Computed values

## gas-phase dissociation Zr(vinyl)Cl3⁺ → Zr(vinyl)Cl2 + Cl⁺
ωB97M-V//ωB97X-D3(BJ) results
remark: not checked against measurements
dissociation energy at 0 K: 8.46 eV

## the gas-phase dissociation NbF2Cl⁻ → NbFCl + F⁻
ωB97M-V//ωB97X-D3(BJ) results
remark: not checked against measurements; a ground state's spin is unsure
dissociation energy at 0 K: 3.88 eV

## the gas-phase dissociation LaH⁻ → La⁻ + H
ωB97M-V//ωB97X-D3(BJ) results
remark: not checked against measurements; an atom's spin-orbit lowering may be too small
dissociation energy at 0 K: 3.08 eV

## gas-phase dissociation CuCp(PF3)⁻ → CuCp⁻ + PF3
ωB97M-V//ωB97X-D3(BJ) results
remark: not checked against measurements; a structure keeps a stray imaginary mode
dissociation energy at 0 K: 1.24 eV

## fragmentation pathway [GeF2Br2]⁺ → GeFBr2 + [F]⁺ (gas phase)
ωB97M-V//ωB97X-D3(BJ) results
remark: not checked against measurements
dissociation energy at 0 K: 11.32 eV

## removal of one neutral nitrogen atom from gaseous H2CN⁻ to leave CH2⁻, parent molecule: methaniminyl radical
ωB97M-V//ωB97X-D3(BJ) results
remark: not checked against measurements
dissociation energy at 0 K: 6.34 eV

## gas-phase dissociation LaCp2⁺ → LaCp⁺ + Cp
ωB97M-V//ωB97X-D3(BJ) results
remark: not checked against measurements
dissociation energy at 0 K: 4.48 eV

## loss of PH3 from gas-phase CuCl(PH3)⁺ to form CuCl⁺
ωB97M-V//ωB97X-D3(BJ) results
remark: not checked against measurements; the double hybrid and the other functionals disagree
dissociation energy at 0 K: 2.43 eV